Simulation summary

Crystal	Symmetry	Case	Functional	Remark	Result	experimental value
Mn₃CoSn₈	P422	-	DFT-HSE06	-	density of states within about 0.4 eV of the Fermi energy 0.381 states/eV per atom; spin polarization near E_F -6.45 %; largest local magnetic moment (spin contribution) 4.368 μ_B	-
InSc₃Ag₂	P4/mmm	-	SevenNet-0 (machine-learned potential)	doubtful: it relaxed to a cell whose proportions differ from the given one's by over 8%	atomic volume 21 Å^3/atom	-
NiWO₄	P2/c	-0.75% equibiaxial strain in (010)	optB88-vdW	not the ground state	total magnetic moment per atom 0.3 μB per atom	-
Mg₃SnSe₄	I4̄2m	-	r2SCAN+D3(BJ)	-	ΔE_f -1.1 eV/atom	-
AlAsO₄	Cmcm	-	DFT-PBEsol	-	ΔE_f -2.0 eV/atom	AlAsO4 (P3121): formation enthalpy = -1431.1 kJ/mol, or -2.4721 eV/atom (298.15 K)
FrRb₂TaO₄	I4̄2m	-1% equibiaxial strain in (001)	DFT-PBEsol	-	E_strained − E_unstrained 0.532 meV atom⁻¹; average in-plane stress (σ_xx + σ_yy)/2 (tensile > 0) -0.349 GPa	-
SrCO₃	R3m	uniaxial [11̄00] strain of -1%	PBEsol+D3(BJ)	-	calculated lowest direct bandgap 4.628 eV	-
NbRuPtCu	Pmmm	-	WC	-	density of states within about 0.2 eV of the Fermi energy 0.252 states/eV per atom; mean Fermi speed 4.867 10⁵ m/s	-
Zr₂AuAg	Cmmm	-	r2SCAN+rVV10	-	atomic volume 19 Å^3/atom	-
CoPt₈	I4/mmm	+1.5% equibiaxial strain in (001)	DFT (LDA)	-	density of states within about 0.2 eV of the Fermi energy 1.501 states/eV per atom; spin polarization near E_F -34.96 %; largest local magnetic moment (spin contribution) 2.025 μ_B	-
InAlSe₂Te	Cm	+0.8% equibiaxial strain in (001)	rVV10	-	density of states within about 0.2 eV of the Fermi energy 0.099 states/eV per atom; E_strained − E_unstrained 0.993 meV atom⁻¹; average in-plane stress (σ_xx + σ_yy)/2 (tensile > 0) 0.756 GPa	-
Ag₂VPO₆	C2/m	+2% equibiaxial strain in (010)	DFT-r2SCAN	without LO-TO splitting	ω_max(Γ) 1053 cm⁻¹	-